First-principles data

AlP:Se (F-43m, N_Se = 7.6×10²⁰ cm⁻³, 3.12% of P sites), periodic charge-neutral doping, pristine r2SCAN lattice constants by r2SCAN (remark: not checked against measurements) → shift of the Fermi level relative to the conduction band edge due to spin-orbit coupling (rigid-band undoped host, same electron count) 0.000 eV
BP (F-43m) with 6.25% of the P atoms replaced by Ge (2.7×10²¹ cm⁻³), periodic charge-neutral doping, pristine r2SCAN lattice constants by r2SCAN (remark: not checked against measurements) → change in the Fermi level's distance below the VBM on including SOC (rigid bands of the undoped host holding as many holes) 0.014 eV
AlAs (F-43m) with 6.25% of the As atoms replaced by S (1.4×10²¹ cm⁻³), periodic charge-neutral doping, pristine r2SCAN lattice constants by r2SCAN (remark: not checked against measurements) → shift of the Fermi level relative to the conduction band edge due to spin-orbit coupling (rigid-band undoped host, same electron count) 0.000 eV
InSb:Te (F-43m, N_Te = 2.3×10²⁰ cm⁻³, 1.56% of Sb sites), periodically arranged neutral dopants, cell fixed to the undoped r2SCAN+rVV10 one by r2SCAN (remark: not checked against measurements) → shift of the Fermi level relative to the conduction band edge due to spin-orbit coupling (rigid-band undoped host, same electron count) -0.123 eV
F-substituted rutile GeO2 (P42/mnm) ([F] = 7.5×10²⁰ cm⁻³, 1.04% of O sites), periodic charge-neutral doping, pristine r2SCAN lattice constants by r2SCAN (remark: not checked against measurements) → shift of the Fermi level relative to the conduction band edge due to spin-orbit coupling (rigid-band undoped host, same electron count) 0.000 eV
Lu-doped ZnO (P63mc, 1.39% of Zn sites substituted, 5.9×10²⁰ cm⁻³), periodic charge-neutral doping, pristine r2SCAN lattice constants by r2SCAN (remark: not checked against measurements) → shift of the Fermi level relative to the conduction band edge due to spin-orbit coupling (rigid-band undoped host, same electron count) 0.000 eV
MgZnO2 (Pmc2₁) containing 6.6×10²⁰ cm⁻³ Ga dopants on Zn sites (Ga occupancy of 3.12% of the Zn sites), ordered alloy, neutral dopants in a periodic supercell, undoped r2SCAN lattice parameters by r2SCAN (remark: not checked against measurements) → shift of the Fermi level relative to the conduction band edge due to spin-orbit coupling (rigid-band undoped host, same electron count) 0.000 eV
C-doped InN (P63mc, 1.39% of In sites substituted, 4.5×10²⁰ cm⁻³), periodic array of neutral dopants, at the undoped r2SCAN lattice, site symmetry m by r2SCAN (remark: not checked against measurements) → shift of the Fermi level relative to the conduction band edge due to spin-orbit coupling (rigid-band undoped host, same electron count) -0.003 eV
Ia-3 In2O3 containing 1.9×10²¹ P atoms/cm³ in place of 6.25% of the In atoms, periodic neutral doping, 6 O neighbour shell, cell fixed at the r2SCAN lattice of the undoped host, site symmetry 2 by r2SCAN (remark: not checked against measurements; the host is distorted throughout the cell) → shift of the Fermi level relative to the conduction band edge due to spin-orbit coupling (rigid-band undoped host, same electron count) -0.001 eV